Computed values

| compound | symmetry | theory | remark | energy of mixing from YScCu2O2Se2 and YScCu2O2Te2 in the P4mm structure [meV/atom] |
|---|---|---|---|---|
| Y2Sc2Cu4O4Te3Se | I4mm | r²SCAN | doubtful: the cell and its end members may not have kept one structure | 8.875 |